C18H20N4 [P-1]
functional: r2SCAN+rVV10
ΔE_hull: 184 meV/atom
cohesive energy (E_coh): 4.89 eV/atom
ρ_calc: 1.32 g cm⁻³